Computed values

Task: estimate the SevenNet-0 (machine-learned potential) result for LaAgAs (lanthanum silver arsenide) [P6̄m2].
Answer: shear modulus (VRH average) 17.82 GPa, VRH Young's modulus 49.51 GPa, νH 0.389, longitudinal sound speed in the polycrystalline material 3.663 km/s, transverse acoustic velocity vT in polycrystalline form 1.560 km/s and Debye characteristic temperature from elastic data 181.2 K

Task: estimate the PET-OMat-S (machine-learned potential) result for Ba₄Se₃SI₄ [C2].
Answer: shear modulus (VRH average) 7.19 GPa, VRH Young's modulus 19.17 GPa, largest normal-mode wavenumber at the simulation cell's Brillouin-zone center 368.8 cm⁻¹, formation energy referenced to the C2/m phases of BaSI and BaSeI 4.933 meV atom⁻¹, νH 0.333 and longitudinal sound speed in the polycrystalline material 2.526 km/s

Task: estimate the PET-OMAD-S (machine-learned potential) result for Hf2AgCu [P4/mmm].
Answer: shear modulus (VRH average) 30.03 GPa, VRH Young's modulus 83.01 GPa, C11 128.6 GPa, C12 102.5 GPa, C13 115.2 GPa and C33 152.0 GPa

Task: estimate the SevenNet-l3i5 (machine-learned potential) result for Cu₂LiSbS₄ [I4̄2m].
Answer: shear modulus (VRH average) 16.56 GPa, VRH Young's modulus 44.80 GPa, C11 61.66 GPa, C12 43.07 GPa, C13 44.61 GPa and C33 69.52 GPa